Calculated properties

* dissociative ionization of gaseous Cr(C6H6)(CO)3 by electron impact to give Cr(C6H6)(CO)2 + CO⁺ + 2 e⁻: PBE0-D3(BJ)//ωB97X-D3(BJ) (remark: not checked against measurements; the double hybrid and the other functionals disagree; a ground state's spin is unsure) thermochemical threshold at 0 K 15.97 eV
* rutile titanium dioxide [P42/mnm, tetragonal], Ga_Ti–V_O complex, charge +2, spin 1/2, about C1 symmetry, nucleus: Ga with 5 O at 1.84 to 2.02 Å, part of the defect, 2.02 Å from the atom with the most spin: DD-PBE0 on HSE06 geometries (remark: the isotropic part lacks core polarization) Fermi contact term for ⁶⁹Ga -59.5 MHz, axial hyperfine coupling constant b of ⁶⁹Ga (with A∥ = a + 2b) -1.68 MHz
* thermal ALD of RuAl on Al/Ru-terminated RuAl(110) from Ru(Me-amd)2(CO)2, then Al(CH3CH(CH2)CH3)3, doses: 10 Pa for 2 s then 100 Pa for 10 s, with 5 s purges, Me-amd: N,N'-dimethylacetamidinate: a mean-field microkinetic model on RPBE//rev-vdW-DF2 (worse than guessing on published processes) (remark: this model missed its lab check; the precursor already loosens a ligand as it lands; the model has no sink for the precursor's carbon, so any that stays limits growth; no growth of RuAl, with solid C favoured; that may be false, as this functional puts deposition too far uphill) net Al loading per cycle at T = 300 °C 0.0088 atoms/nm², net Ru loading per cycle at T = 300 °C 0.00 atoms/nm², net Al loading per cycle at T = 400 °C 0.026 atoms/nm², net Ru loading per cycle at T = 400 °C 0.00 atoms/nm²
* the reaction Hf(HF)(NH)F3* → Hf(NH)F3* + HF* on Hf/N-terminated HfN(100): harmonic transition-state theory on rev-vdW-DF2 (remark: this method missed its lab check on barriers; freeing the products takes more than this barrier; a reactant or product has no intact minimum) 200 °C forward rate constant, log10(k/s⁻¹) 8.8, 300 °C forward rate constant, log10(k/s⁻¹) 9.6, 400 °C forward rate constant, log10(k/s⁻¹) 10.1
* otherwise H-passivated 4H-SiC(11-20), reaction H(g) + SiH2Cl* → SiH2* + HCl(g) (abstraction by a radical) at a surface Si atom, a neighbouring C bears H, 1.07 nm² cell: ωB97M-V//r²SCAN+rVV10 (remark: not checked against measurements; the reference surface relaxed to a lower form) reactant adsorption energy (negative if bound) 0.02 eV, energy of reaction between isolated reactants and isolated products 0.17 eV
* OH-bearing a-SiO2 + 0.7 HCl(ads)/nm² in a rearranged geometry, removal of one surface atom as H2O(g), 1.45 nm² cell: HSE06//r²SCAN+rVV10 (remark: not checked against measurements; a rebuilt layer, which a real surface needn't reach; an upper bound; one patch of a glass that a learned potential made) ΔE_removal at the most favorable site found, with any ligands drawn from the surface 0.89 eV
* the reaction Si2H6* → 2 SiH3* on Si-terminated PtSi(011) (axes b < a < c) precovered with 4.4 PF3 per nm², 1.58 nm² cell: optB88-vdW//rev-vdW-DF2 (remark: not checked against measurements; the layer rearranges into a lower form than its reference; an adsorbed state may be short-lived; the search may have missed a lower arrangement of the layer) reaction energy for separately adsorbed reactants and products -1.47 eV
* hydroxylated (-111) face of monoclinic-phase HfO2 bearing 2.3 terminal and 2.3 bridging OH groups per square nanometer, O atom (bonded to C and Hf, and to Hf of the surface; one of 2 alike) of intact adsorbed Hf(OiPr)4, coverage 0.57 per nm²: HSE06 ΔSCF on r²SCAN+rVV10 geometries (remark: its lab check passed, but had no case like this) O 1s BE (vs. E_vac of the adsorbate-free surface, one-point calibration to experiment) 536.24 eV, O 1s core-level shift with respect to the substrate line 1.05 eV